## Mo₂GeSi₃ [P4mm]
DFT-r2SCAN results
lattice constant a: 3.232 Å
lattice constant c: 7.922 Å

## TiPd₂ [I4/mmm], substitutional indium impurity at the palladium site, 1 in 18
DFT-r2SCAN results
lattice constant a: 3.269 Å
lattice constant c: 8.664 Å
mean distance from the doped site to its 14 nearest neighbours: 2.923 Å
change in volume per atom: 1.365 %

## ScAl₂N₃ [I4̄m2]
DFT-r2SCAN results
lattice constant a: 3.201 Å
lattice constant c: 13.69 Å

## CsCl-type CoAl, substitutional manganese impurity at the aluminum site, 12.5% Mn
DFT-PBEsol results
lattice constant a: 2.823 Å
mean distance from the doped site to its 8 nearest neighbours: 2.439 Å
change in volume per atom: -0.019 %

## Mg₂ZrIr₃ [P2/m], substitutional titanium impurity at the zirconium site, 1 in 8
DFT-r2SCAN results
lattice constant a: 4.467 Å
lattice constant b: 6.274 Å
lattice constant c: 7.043 Å
mean distance from the doped site to its 14 nearest neighbours: 2.885 Å
change in volume per atom: -0.842 %

## Ca₂Ag [I4/mcm]
DFT-r2SCAN results
lattice constant a: 7.480 Å
lattice constant c: 6.663 Å
density: 3.350 g/cm³
mean distance to the nearest neighbour: 3.222 Å
shortest distance between two atoms: 3.222 Å

## Sc₆Se₅S [C2/m]
DFT-r2SCAN results
lattice constant a: 6.659 Å
lattice constant b: 11.54 Å
lattice constant c: 6.645 Å

## LuAuSi [P-6m2], Ge substituting for Si, 1 in 8
DFT-r2SCAN results
lattice constant a: 4.292 Å
lattice constant c: 7.182 Å
mean distance from the doped site to its 3 nearest neighbours: 2.600 Å
change in volume per atom: 0.560 %